First-principles data

Q: What does RPBE give for the Σ7(321)[-111] symmetric tilt GB of CsCl-type NiAl with Mn replacing Al (GB solute coverage = 1.09 atoms nm⁻²) (remark: not checked against measurements)?
A: The energy of segregation from the same kind of site in bulk NiAl to the most stable site (negative if bound) is -0.15 eV.